First-principles data

DFT-r2SCAN predicts that HfSnO4 (P2/c) has a density ρ of 8.27 g cm⁻³, a decomposition energy ΔEd (compound minus competing phases) of 31 meV atom⁻¹ and an E_coh per atom of 6.30 eV atom⁻¹.

r²SCAN+rVV10 gives the (111) Tl3VSe2S2 surface (Fmm2) a γ_surf of 0.28 J/m².

DFT-r2SCAN gives Co2BeSi (Fm-3m) a magnetic moment of 0.00 μB per atom.

DFT-r2SCAN predicts that PbHf15O32 (Im-3m) has a magnetic moment of 0.00 μB per atom.

DFT-r2SCAN predicts that Mg5TeS4 (I4/mmm) has a magnetic moment of 0.00 μB per atom.

DFT-r2SCAN predicts that Y2ScPt (Pnma) has a modulus of rigidity of 22 GPa and an E of 59 GPa.

the study of adsorption in HSE06 (starting from r²SCAN+rVV10's structures) gives the (100) Li2Tl2SnTe4 surface (Fmm2) an Ead of H using HSE06 of 1.18 eV.

r²SCAN+rVV10 gives the (211) TaV3C2 surface (Imma) a γ_surf of 3.10 J/m².

DFT-r2SCAN predicts that YCr2Al20 (Fd-3m) has an E_f of -0.14 eV atom⁻¹.

DFT-r2SCAN predicts that the (11-1) Ni6O7 surface (P-1) has a γ_surf of 1.16 J/m².

DFT-r2SCAN predicts that the V(Ca) (q = 0) defect in CaPtZn2 (Pnma) has a change in total cell magnetization due to one vacancy of 0.00 μB.

r²SCAN+rVV10 predicts that Bi8NiGe7Se20 (P3m1) has a calculated energy band gap of 0.72 eV.

DFT-r2SCAN predicts that Fe5Co4 (I4/mmm) has a density ρ of 8.34 g cm⁻³, a decomposition energy ΔEd (compound minus competing phases) of 53 meV atom⁻¹, an E_coh per atom of 4.84 eV atom⁻¹ and a total density of states (TDOS) at EF of 0.43 per eV per atom.

r²SCAN+rVV10 predicts that defect chalcopyrite HgAl2Te4 has a bulk modulus of 34 GPa.

DFT-r2SCAN gives Ca12PdV7O32 (P1) a modulus of rigidity of 37 GPa and an E of 98 GPa.

DFT-r2SCAN predicts that Ce2O2Se (P-3m1) has a magnetic moment of 0.00 μB per atom.

HSE06 with spin-orbit coupling where it matters, averaged at 300 K, over all directions predicts that PtGeSe (Pca21) has a direction-averaged hole mass from HSE06 of 0.32 m_0.

DFT-r2SCAN gives Sr2Pb (Pnma) a magnetic moment of 0.00 μB per atom.

r²SCAN+rVV10 predicts that PuI3 (Cmcm) has a volume of 37.5 Å3/atom.

r²SCAN+rVV10, without spin-orbit coupling, averaged at 300 K, over all directions predicts that Sc2Ti2O7 (Fd-3m) has a direction-averaged hole mass of 1.15 m_0.

r²SCAN+rVV10 gives SrSn2O3 (Pcca) an E_f of -2.00 eV atom⁻¹.

DFT-r2SCAN gives CuPtS2 (Pmna) a magnetic moment of 0.00 μB per atom.

HSE06 with spin-orbit coupling where it matters, over all directions predicts that rhombohedral LaAlO3 (R-3c) has an electron effective mass of 0.58 m_0.

r²SCAN+rVV10 predicts that Bi2TeBr (R-3m) has a density ρ of 7.26 g cm⁻³, a decomposition energy ΔEd (compound minus competing phases) of 22 meV atom⁻¹, an E_coh per atom of 2.66 eV atom⁻¹ and a total density of states (TDOS) at EF of 0.03 per eV per atom.